orthorhombic Cs2Te3 (#36) by Slack's formula on r2SCAN's elastic constants => κL (Slack, 300 K) 0.596 W m-1 K-1